Calculated properties

crystal & space group & method & mean atomic volume [Å³/atom] \\
\hline
Mg3SbN & P63/mmc & r²SCAN & 16.8 \\